Calculated properties

Q: What does r²SCAN give for the (001) surface of DyPd2Si2 [I4/mmm] (ending in half a plane of Dy over Si)?
A: The surface energy is 1.87 J/m2.

Task: estimate the r²SCAN result for a tungstia(100) slab [P2₁2₁2₁] (terminated by W over O).
Answer: surface energy 0.86 J/m2

Task: estimate the r2SCAN+rVV10 result for a BaGaAlSe₄(210) slab [P4/nbm] (terminated by BaSe (out of BaGaAlSe₂) over Se, GaAlSe (out of BaGaAlSe₂) and Se).
Answer: surface energy 0.52 J/m2

Q: What does r2SCAN+U give for a ZnMn₃O₇(10-14) slab [R-3] (terminated by a half layer of O over O, a half layer of Zn, Mn, a half layer of O and Mn)?
A: The surface energy is 0.97 J/m2.